Computed values

r2SCAN+rVV10 predicts that an I atom (bonded to Si, and to Si of the surface) of intact adsorbed SiI4 on bare Pnma-NiSi(010) (shortest cell edge along b) (at a coverage of 0.89/nm²) (remark: the thin slab distorts; the surface is metastable, as it has a lower form; partly dissociated, with a bond stretched by over 18%; at best metastable, as a reacted form is lower) has an iodine–silicon bond length of 2.71 angstrom, an adsorbate–substrate bond distance d(I–Si) of 2.72 angstrom and a perpendicular height above the outermost heavy atom of the adsorbate-free substrate of 2.5 angstrom.